Simulation summary

A surface W atom (bonded to 10 W, and to Si of the adsorbate; level with the adsorbate-free surface's top heavy atom) beside intact adsorbed SiH2Cl2 on bare W(110) (coverage 0.88 per nm²) was studied in r2SCAN+rVV10 (remark: at best metastable, as a reacted form is lower), where its minimum W–W bond length equals 2.69 Å, its maximum bond distance r_max(W–W) equals 3.16 Å and its substrate–adsorbate bond distance d(W–Si) equals 3.06 Å.